formula, space group, case, theory, adsorption energy of H2O by the try's functional [eV]
pyrochlore La2Hf2O7, Fd-3m, (110) surface, r2SCAN+rVV10, -1.12
SrNi4O8, R-3m, (0001) surface, r2SCAN, -1.45
tetragonal MgSnP2, I-42d, (110) slab, r2SCAN+rVV10, -1.43
Y2Si2O7, P21/m, (001) surface, r2SCAN+rVV10, -1.67
ilmenite-type ZnMnO3, -, (0001) slab, r2SCAN+rVV10, -0.92